First-principles data

formula; system; method; remark; result
H_i in a-In-Zn-O (In:Zn = 1:2); -1 charge state, OH with O bonded to Zn×2 (1.97/2.13 Å) and In (2.41 Å), d(H···O) = 2.23 Å to the next O; r2SCAN; "a learned potential made the glass; this method's wavenumbers just missed their lab check"; "ω(O-H), harmonic stretch 3619 1/cm; r(O–H) 0.972 Å; Bader charge of H 0.57 e"
tetragonal ZrO2 (P42/nmc) with Si on 6.25% of cation sites in a layer-by-layer filling of adjacent cation planes normal to the polar phase's b axis; unstrained Zr30Si2O64 supercell; r²SCAN+rVV10; this method missed its lab check; "mean static dielectric constant at fixed strain 35.5; minimum principal static dielectric constant (clamped, constant strain) 22.2; middle principal static relative permittivity at fixed strain 38.5; largest principal static dielectric constant at fixed strain 45.7"
(001)-oriented Si with an otherwise H-saturated 2×1 surface reconstruction; reaction InCl3(g) → InCl2* + Cl* (dissociative adsorption) at the two atoms of one dimer (bare Si and bare Si), periodic cell with a 2.36 nm² cross section; HSE06-D3(BJ)//r²SCAN+rVV10; its k-points omit Γ, so the gap may be too wide; "calculated initial band gap Eg of the thin slab with its surface states 1.56 eV; slab HOMO energy vs. vacuum before reaction -5.34 eV; lowest unoccupied orbital energy of the unreacted slab on the vacuum scale -3.78 eV; calculated energy gap of the thin slab including surface states with the products bound to the surface 2.40 eV"
C2H5 adsorbed on Ni(111); simulation cell of 0.85 nm² in the surface plane; rev-vdW-DF2; -; "work function at a coverage of 1.2 per nm² 4.70 eV; layer-averaged Bader charge of the adsorbates at a surface density of 1.2 nm⁻² -0.25 e; work function at a coverage of 2.4 per nm² 4.25 eV; layer-averaged Bader charge of the adsorbates at a surface density of 2.4 nm⁻² -0.28 e; work function at a coverage of 3.5 per nm² 3.91 eV; layer-averaged Bader charge of the adsorbates at a surface density of 3.5 nm⁻² -0.30 e"